ordered Hf0.5Zr0.5O2 (space group Pc), defect pair of substitutional silicon on the hafnium site and substitutional aluminum on the zirconium site, polar orthorhombic phase, Hf and Zr in alternate (001) planes, charge 0, spin 1/2, about C1 symmetry, nucleus: Zr with 7 O at 2.03 to 2.33 Å, 3.58 Å from the atom with the most spin; HSE06 (remark: a lower, rearranged state exists; the isotropic part is numerically unsure by about 3 MHz; the isotropic part lacks core polarization); principal ⁹¹Zr hyperfine value (smallest in size) 2.36 MHz; principal ⁹¹Zr hyperfine value (middle in size) 2.90 MHz; principal ⁹¹Zr hyperfine value (largest in size) 3.19 MHz
m-ZrO2, defect pair of substitutional tantalum on the zirconium site and substitutional chlorine on the oxygen site, charge +1, spin 1/2, on the O site with 3 Zr at a mean 2.09 Å, about C1 symmetry, nucleus: Zr with 7 O at 2.04 to 2.32 Å, 4.0 Å from the atom with the most spin; HSE06 (remark: hardly checked against measurements for such a metal; the isotropic part is numerically unsure by about 3 MHz; the isotropic part lacks core polarization); principal ⁹¹Zr hyperfine value (smallest in size) 3.12 MHz; principal ⁹¹Zr hyperfine value (middle in size) 3.79 MHz; principal ⁹¹Zr hyperfine value (largest in size) 5.19 MHz